1. ZnGa2 in P4/mmm, #123: PET-OMat-S (machine-learned potential) formation energy 0.04 eV per atom
2. WTi3S3Se5 in Pm: DFT-LDA (remark: doubtful: it includes the strain energy of another functional's geometry) formation energy -1.01 eV per atom
3. ordered SnTe1.5Se0.5 in R-3m, #166: r2SCAN+rVV10 (remark: doubtful: it includes the strain energy of another functional's geometry) formation energy -0.19 eV per atom
4. ordered Na0.75Li0.25S in P-3m1, #164: PET-MAD-S 1.6+D3(BJ) (machine-learned potential) formation energy -1.10 eV per atom
5. Nb7Cu6 in R-3m, #166: SevenNet-0 (machine-learned potential) formation energy 0.01 eV per atom
6. CaMgMo2Se8 in I-4, #82: AM05 (remark: doubtful: it includes the strain energy of another functional's geometry) formation energy -0.47 eV per atom
7. WBiI in P-6m2, #187: rev-vdW-DF2 formation energy 0.58 eV per atom
8. NaBiO2 in C2/m, #12: MACE-MPA-0 (machine-learned potential) formation energy -1.41 eV per atom
9. La3Ti2AlO9 in P-3m1, #164: MACE-MPA-0 (machine-learned potential) formation energy -3.37 eV per atom
10. IrPdNi2Si4 in Pm: DFT (PBE) (remark: doubtful: it includes the strain energy of another functional's geometry) formation energy -0.52 eV per atom
11. MAX-phase chromium aluminium carbide: DFT (PBE) formation energy -0.21 eV per atom
12. NiFe in Pm-3m, #221: DFT (PBEsol) (remark: doubtful: it includes the strain energy of another functional's geometry) formation energy 0.13 eV per atom
13. WMo5C6 in Amm2, #38: DFT (PBE) (remark: doubtful: it includes the strain energy of another functional's geometry) formation energy -0.21 eV per atom
14. HgZnNCl in P3m1, #156: r2SCAN+D3(BJ) (remark: doubtful: it includes the strain energy of another functional's geometry) formation energy 0.06 eV per atom
15. ordered W0.5Mo0.5 in Imma, #74, Imma input geometry: PET-MAD-S 1.6 (machine-learned potential) formation energy -0.01 eV per atom
16. Ag2ZnSnS4 (AZTS) in I-42m, #121: SevenNet-0 (machine-learned potential) formation energy -0.39 eV per atom
17. γ-trigermanium tetranitride: PET-MAD-S 1.6 (machine-learned potential) formation energy -0.08 eV per atom; vs experiment: Ge3N4 (phase not stated): formation enthalpy -65.3 kJ/mol, or -0.0967 eV/atom (298 K)
18. LaTiO2S in P4/mmm, #123: MACE-MPA-0 (machine-learned potential) formation energy -2.66 eV per atom
19. Sn2CSi in Pmm2, #25: DFT (PBE) formation energy 0.47 eV per atom
20. Ba2ZrPbO6 in P4/mmm: DFT (PBE) formation energy -2.49 eV per atom
21. PbZnSSe in R3m: DFT-LDA (remark: doubtful: it includes the strain energy of another functional's geometry) formation energy -0.43 eV per atom
22. ordered Hf0.6Zr0.4N in R-3m, #166: DFT (PBE) formation energy -1.77 eV per atom
23. AgFeMn2O6 in R3, #146: r2SCAN meta-GGA (remark: doubtful: it includes the strain energy of another functional's geometry) formation energy -1.59 eV per atom
24. ordered W0.5Mo0.5Se2 in P-6m2, #187: rVV10 formation energy -0.53 eV per atom